Simulation summary

* Sc2B2Se [P-6m2]: r²SCAN density 4.62 g/cm³, energy above competing phases 137 meV/atom, cohesive energy 5.74 eV/atom, states at Fermi level 0.39 per eV per atom
* ZrNbS4 [P-3m1]: r²SCAN+rVV10 density 4.08 g/cm³, energy above competing phases 64 meV/atom, cohesive energy 5.62 eV/atom, states at Fermi level 0.27 per eV per atom
* Sc5As4S [Immm]: r²SCAN density 4.63 g/cm³, energy above competing phases 3 meV/atom, cohesive energy 5.17 eV/atom, states at Fermi level 0.20 per eV per atom
* Cu3Ga2AlO6 [P63/mcm]: r²SCAN+U density 5.92 g/cm³, energy above competing phases 5 meV/atom